Formula	Space group	System	Theory	Remark	Result
Nb3Pd	Cmmm, No. 65	-	r²SCAN+SOC	-	calculated band-gap energy 0.0 eV
Ge4Ni3PtTi4	P-43m, No. 215	-	r2SCAN meta-GGA	-	average volume per atom 16 A^3/atom
Y6Ta12ON23	Cm	-	OFR2	-	D(E) averaged from about 0.4 eV below to about 0.4 eV above E_F 0.182 states/eV per atom
CuSc5Zn4 (101) surface	P4/mmm, No. 123	9.6 Å thick film	optPBE-vdW	-	workfunction 3.7 eV
Bi2F8Zn	C2/m, No. 12	Cl_F (next to 1 Bi and 1 Zn), 1 of 32 replaced	HSE06 hybrid DFT	-	cell length b 7.280 Å; average distance from the dopant site to its 2 nearest neighbors 2.469 Å
S2Se5Zn7	Cm, No. 8	neutral V_Zn (site 6 of 7), supercell size: 42 atoms	HSE06 hybrid DFT	doubtful: the moment doesn't fit the electron count, so bands are partly filled on this k-mesh	calculated maximum gap around the Fermi energy 2.327 eV; calculated HOMO-LUMO gap 0.000 eV; total magnetic moment per cell 0.999 Bohr magnetons; largest atomic spin magnetic moment 0.301 Bohr magnetons
Nb3P8Ta	P1, No. 1	-	DFT (PBEsol)	-	mixing enthalpy with respect to C2/m NbP2 and C2/m TaP2 -0.449 meV atom⁻¹
cadmium cyanamide	R-3m, No. 166	Ge_N, 1 of 16 replaced	r²SCAN+rVV10	-	total magnetic moment per cell 0.996 Bohr magnetons; largest atomic spin magnetic moment 0.087 Bohr magnetons